Simulation summary

Task: estimate the DFT (r2SCAN) result for LaScP2O2N4 [C2/c].
Answer: Debye mean of the sound speeds 4.99 km/s, highest sound speed in any direction 9.26 km/s, lowest sound speed in any direction 3.83 km/s, acoustic impedance of a polycrystal 37.0 MRayl and least lattice thermal conductivity at 300 K by Cahill's model 1.38 W/(m K)

Task: estimate the DFT (r2SCAN) result for K$_2$SiS$_4$ [P$\bar{1}$].
Answer: Debye mean of the sound speeds 2.41 km/s, highest sound speed in any direction 4.39 km/s, lowest sound speed in any direction 1.71 km/s, acoustic impedance of a polycrystal 8.1 MRayl and least lattice thermal conductivity at 300 K by Cahill's model 0.49 W/(m K)

Q: What does r2SCAN+rVV10 give for MgBeTe$_2$ [I$\bar{4}$2d]?
A: The Debye mean of the sound speeds is 2.53 km/s, the highest sound speed in any direction is 4.51 km/s, the lowest sound speed in any direction is 1.79 km/s, the acoustic impedance of a polycrystal is 18.5 MRayl and the least lattice thermal conductivity at 300 K by Cahill's model is 0.51 W/(m K).

Task: estimate the r2SCAN+rVV10 result for WBSe3 [R3m].
Answer: Debye mean of the sound speeds 2.13 km/s, highest sound speed in any direction 5.44 km/s, lowest sound speed in any direction 1.39 km/s, acoustic impedance of a polycrystal 28.2 MRayl and least lattice thermal conductivity at 300 K by Cahill's model 0.62 W/(m K)

Q: What does DFT (r2SCAN) give for Tl$_2$Ba$_2$Mg$_{11}$Sb$_2$F$_{34}$ [P$\bar{1}$]?
A: The Debye mean of the sound speeds is 3.00 km/s, the highest sound speed in any direction is 5.08 km/s, the lowest sound speed in any direction is 2.52 km/s, the acoustic impedance of a polycrystal is 22.1 MRayl and the least lattice thermal conductivity at 300 K by Cahill's model is 0.93 W/(m K).

Task: estimate the DFT (r2SCAN) result for ordered Ga$_{0.25}$Al$_{0.75}$As [P$\bar{4}$3m].
Answer: Debye mean of the sound speeds 3.67 km/s, highest sound speed in any direction 6.11 km/s, lowest sound speed in any direction 2.76 km/s, acoustic impedance of a polycrystal 23.5 MRayl and least lattice thermal conductivity at 300 K by Cahill's model 0.77 W/(m K)

Q: What does r2SCAN+U give for Ni$_5$O$_8$ [R$\bar{3}$m]?
A: The Debye mean of the sound speeds is 4.08 km/s, the highest sound speed in any direction is 7.90 km/s, the lowest sound speed in any direction is 3.00 km/s, the acoustic impedance of a polycrystal is 34.9 MRayl and the least lattice thermal conductivity at 300 K by Cahill's model is 1.34 W/(m K).

Q: What does DFT (r2SCAN) give for Bi$_4$Ti$_3$O$_{12}$ (BIT) [I$\bar{4}$3d]?
A: The Debye mean of the sound speeds is 2.46 km/s, the highest sound speed in any direction is 3.93 km/s, the lowest sound speed in any direction is 2.06 km/s, the acoustic impedance of a polycrystal is 22.9 MRayl and the least lattice thermal conductivity at 300 K by Cahill's model is 0.66 W/(m K).

Task: estimate the DFT (r2SCAN) result for Ra2SiO4 [Pnma].
Answer: Debye mean of the sound speeds 2.46 km/s, highest sound speed in any direction 4.42 km/s, lowest sound speed in any direction 1.94 km/s, acoustic impedance of a polycrystal 30.7 MRayl and least lattice thermal conductivity at 300 K by Cahill's model 0.67 W/(m K)

Task: estimate the r2SCAN+U result for CuPt$_2$TiO$_7$ [P$\bar{1}$].
Answer: Debye mean of the sound speeds 3.15 km/s, highest sound speed in any direction 6.46 km/s, lowest sound speed in any direction 2.16 km/s, acoustic impedance of a polycrystal 48.8 MRayl and least lattice thermal conductivity at 300 K by Cahill's model 1.11 W/(m K)

Q: What does DFT (r2SCAN) give for AlC$_2$P [P$\bar{4}$m2]?
A: The Debye mean of the sound speeds is 7.89 km/s, the highest sound speed in any direction is 12.58 km/s, the lowest sound speed in any direction is 5.14 km/s, the acoustic impedance of a polycrystal is 37.7 MRayl and the least lattice thermal conductivity at 300 K by Cahill's model is 1.70 W/(m K).

Q: What does DFT (r2SCAN) give for PON [I41/a]?
A: The Debye mean of the sound speeds is 3.87 km/s, the highest sound speed in any direction is 6.70 km/s, the lowest sound speed in any direction is 2.55 km/s, the acoustic impedance of a polycrystal is 10.4 MRayl and the least lattice thermal conductivity at 300 K by Cahill's model is 0.97 W/(m K).

Task: estimate the r2SCAN+rVV10 result for ZnGaSnAs$_3$ [C222$_1$].
Answer: Debye mean of the sound speeds 2.94 km/s, highest sound speed in any direction 4.97 km/s, lowest sound speed in any direction 2.18 km/s, acoustic impedance of a polycrystal 25.6 MRayl and least lattice thermal conductivity at 300 K by Cahill's model 0.62 W/(m K)

Q: What does DFT (r2SCAN) give for ordered NaTa$_{0.5}$Nb$_{0.5}$O$_2$ [P$\bar{3}$m1]?
A: The Debye mean of the sound speeds is 4.35 km/s, the highest sound speed in any direction is 7.46 km/s, the lowest sound speed in any direction is 3.41 km/s, the acoustic impedance of a polycrystal is 48.6 MRayl and the least lattice thermal conductivity at 300 K by Cahill's model is 1.33 W/(m K).

Task: estimate the r2SCAN+U result for MgNiO$_2$ [P4/mmm].
Answer: Debye mean of the sound speeds 5.41 km/s, highest sound speed in any direction 8.34 km/s, lowest sound speed in any direction 4.82 km/s, acoustic impedance of a polycrystal 42.9 MRayl and least lattice thermal conductivity at 300 K by Cahill's model 1.62 W/(m K)

Q: What does DFT (r2SCAN) give for cristobalite-type boron arsenate?
A: The Debye mean of the sound speeds is 3.97 km/s, the highest sound speed in any direction is 6.31 km/s, the lowest sound speed in any direction is 2.88 km/s, the acoustic impedance of a polycrystal is 20.9 MRayl and the least lattice thermal conductivity at 300 K by Cahill's model is 1.21 W/(m K).

Task: estimate the DFT (r2SCAN) result for Pt$_2$SnO$_6$ [Pm].
Answer: Debye mean of the sound speeds 2.10 km/s, highest sound speed in any direction 6.60 km/s, lowest sound speed in any direction 0.88 km/s, acoustic impedance of a polycrystal 36.7 MRayl and least lattice thermal conductivity at 300 K by Cahill's model 0.83 W/(m K)

Task: estimate the DFT (r2SCAN) result for MgCa2SiTe [P4/nmm].
Answer: Debye mean of the sound speeds 3.47 km/s, highest sound speed in any direction 5.49 km/s, lowest sound speed in any direction 2.94 km/s, acoustic impedance of a polycrystal 16.5 MRayl and least lattice thermal conductivity at 300 K by Cahill's model 0.66 W/(m K)

Task: estimate the DFT (r2SCAN) result for BeSiO$_3$ [Aem2].
Answer: Debye mean of the sound speeds 5.52 km/s, highest sound speed in any direction 9.34 km/s, lowest sound speed in any direction 3.82 km/s, acoustic impedance of a polycrystal 22.2 MRayl and least lattice thermal conductivity at 300 K by Cahill's model 1.54 W/(m K)

Q: What does DFT (r2SCAN) give for Sc$_2$InS$_4$ [C2/m]?
A: The Debye mean of the sound speeds is 3.11 km/s, the highest sound speed in any direction is 6.10 km/s, the lowest sound speed in any direction is 2.19 km/s, the acoustic impedance of a polycrystal is 15.5 MRayl and the least lattice thermal conductivity at 300 K by Cahill's model is 0.66 W/(m K).

Q: What does DFT (r2SCAN) give for NaLa2AuO6 [P21/c]?
A: The Debye mean of the sound speeds is 2.94 km/s, the highest sound speed in any direction is 5.27 km/s, the lowest sound speed in any direction is 2.04 km/s, the acoustic impedance of a polycrystal is 36.1 MRayl and the least lattice thermal conductivity at 300 K by Cahill's model is 0.90 W/(m K).

Q: What does DFT (r2SCAN) give for LaAcAl$_2$O$_6$ [P4/mmm]?
A: The Debye mean of the sound speeds is 4.68 km/s, the highest sound speed in any direction is 7.53 km/s, the lowest sound speed in any direction is 3.63 km/s, the acoustic impedance of a polycrystal is 54.8 MRayl and the least lattice thermal conductivity at 300 K by Cahill's model is 1.37 W/(m K).

Q: What does r2SCAN+rVV10 give for AlGe2Si2As [Pmn21]?
A: The Debye mean of the sound speeds is 4.18 km/s, the highest sound speed in any direction is 6.74 km/s, the lowest sound speed in any direction is 3.22 km/s, the acoustic impedance of a polycrystal is 24.6 MRayl and the least lattice thermal conductivity at 300 K by Cahill's model is 0.88 W/(m K).

Task: estimate the DFT (r2SCAN) result for ScOF (scandium oxide fluoride) [P2$_1$/m].
Answer: Debye mean of the sound speeds 4.50 km/s, highest sound speed in any direction 8.69 km/s, lowest sound speed in any direction 2.74 km/s, acoustic impedance of a polycrystal 29.5 MRayl and least lattice thermal conductivity at 300 K by Cahill's model 1.34 W/(m K)

Q: What does DFT (r2SCAN) give for AgGa$_2$Si$_2$As$_5$ [C2]?
A: The Debye mean of the sound speeds is 3.17 km/s, the highest sound speed in any direction is 5.36 km/s, the lowest sound speed in any direction is 2.33 km/s, the acoustic impedance of a polycrystal is 25.4 MRayl and the least lattice thermal conductivity at 300 K by Cahill's model is 0.70 W/(m K).

Q: What does DFT (r2SCAN) give for RbBaSr$_3$MgSbTe$_4$ [P4/nmm]?
A: The Debye mean of the sound speeds is 2.11 km/s, the highest sound speed in any direction is 4.00 km/s, the lowest sound speed in any direction is 1.59 km/s, the acoustic impedance of a polycrystal is 14.7 MRayl and the least lattice thermal conductivity at 300 K by Cahill's model is 0.34 W/(m K).